Q: What does r²SCAN give for TiSiC2 (R3m, No. 160)?
A: The atomic volume is 12 A^3/atom.

Task: estimate the SevenNet-0 (machine-learned potential) result for YLuAl2O6 (Pmma).
Answer: formation energy -3.3 eV atom⁻¹

Task: estimate the PBE result for rutile-type ZrO2 (P42/mnm, No. 136) (biaxial ε_∥ = -0.75%, (001) plane).
Answer: strain energy 1.522 meV/atom and average of the two in-plane principal stresses (tension taken as positive) -2.482 GPa

Task: estimate the PBEsol result for fluorite-type PtAl2 (Fm-3m).
Answer: DOS within ~0.2 eV of E_F 0.392 states/eV per atom, ⟨v_F⟩ 10.04 10⁵ m/s, Hill shear modulus 41.21 GPa, Young's modulus (Voigt–Reuss–Hill average) 112.5 GPa, second-order elastic constant C11 184.6 GPa and second-order elastic constant C12 115.2 GPa

Task: estimate the SevenNet-0 (machine-learned potential) result for SiO2 (C2) (+2.4% shear strain between [100] and [010]).
Answer: strain energy 0.468 meV/atom and shear stress τ 0.362 GPa

Task: estimate the WC result for NiPtSi2 (Pmc21, No. 26) (+1% axial strain in the [010] direction) (remark: doubtful: it includes the strain energy of another functional's geometry).
Answer: strain energy 2.113 meV/atom

Task: estimate the SevenNet-0 (machine-learned potential) result for Ni2Fe (Cmcm, No. 63).
Answer: Hill shear modulus 50.11 GPa, Young's modulus (Voigt–Reuss–Hill average) 135.4 GPa, maximum zone-centre vibrational frequency of the computational cell 272.6 1/cm and energy relative to the I4/mmm ordering -52.37 meV/atom

Task: estimate the PBE result for Nb3TaN4 (Pmm2, No. 25) (under 1.5 GPa pressure) (remark: doubtful).
Answer: orientationally averaged effective hole mass (harmonic average) 0.854 mₑ